First-principles data

bare β-Mo2N(001), (dimethylamino)trimethylsilane adsorbed, 1.44 nm² cell; r2SCAN+rVV10 (remark: r2SCAN+rVV10's magnetism here may be an artefact; the slab has a lower form); shortest N–Mo distance between the molecule and the surface (N in the molecule, Mo in the surface) 2.40 angstrom; Δd_max(Si–N)/d0 upon adsorption 4 %; sum of the Bader net atomic charges over the adsorbed molecule -0.07 e
clean TiN(100), HfCl4 adsorbed on a full inhibitor layer of aniline (bound by aniline → C6H6N* + ½ H2; 4.5 per nm²), less one molecule per cell,, 1.78 nm² cell, gas at 10 Pa; transition-state theory on optB88-vdW//r2SCAN+rVV10 (remark: not checked against measurements; with estimated vibrations); log₁₀ of the equilibrium fractional surface coverage of the undissociated molecule at 250 °C, reactions excluded -7.4
bare copper(111), H2 adsorbed on a full inhibitor layer of 1,3-dimethylimidazol-2-ylidene (bound by IMe → C5H7N2* + ½ H2; 3.4 per nm²), 1.48 nm² cell; transition-state theory on r2SCAN+rVV10 (remark: this method missed its lab check on layers' densities and losses); log10 of the desorption prefactor of the molecularly adsorbed species in s⁻¹ at 250 °C 12.3; log10 of the rate constant for non-dissociative desorption in s⁻¹ at 150 °C 12.7; log10 of the rate constant for non-dissociative desorption in s⁻¹ at 250 °C 12.6; log10 of the rate constant for non-dissociative desorption in s⁻¹ at 350 °C 12.6; log10 of the rate constant for non-dissociative desorption in s⁻¹ at 450 °C 12.5
a-HfO₂ (6.7 OH/nm²), inhibitor layer of butylsilane (bound by SiH3(nBu) + H* → SiC4H11* + H2), 1.19 nm² cell; HSE06-D3(BJ)//r2SCAN+rVV10 (remark: r2SCAN+rVV10 missed its lab check on layers' densities and losses; one patch of a glass that a learned potential made; this layer may not form); coverage at saturation, defined by site exhaustion or by further molecules gaining over 0.6 eV less than the first 4.2 molecules per nm²